Computed values

With PBEsol + dilute-defect thermodynamics, we obtain for CaSi2 (R-3m) (0.2 at.% excess Ca) (remark: the same calculation in r2SCAN missed its lab check on diffusion in compounds; a lower path may exist; may not be converged with the cell's size) a Q_eff ∥ c (300 °C, Ca antisite-vacancy pair, formation + migration) of 4.11 eV.